Calculated properties

Task: estimate the vdW-DF3-opt2 result for Zr2MoSiC4 in P3m1.
Answer: density of states within about 0.2 eV of the Fermi level 0.397 states/eV per atom